Simulation summary

According to r2SCAN, TcWTa14Ba8O48 (space group P312) has a volume of 15.6 Å³ per atom. At the r2SCAN level, the (20-21) Al2IrTa3 surface (space group P6/mmm) shows a work function of 4.51 eV. According to PBEsol, tetragonal dysprosium pyrogermanate has a shear modulus of 58 GPa and a Young's modulus of 155 GPa. According to the RPA on parting layers (on PBEsol's orbitals, with optB86b-vdW's spacing and relaxation), germanium monosulfide (space group P63mc) has an exfoliation energy by the RPA of 22.3 meV/Å².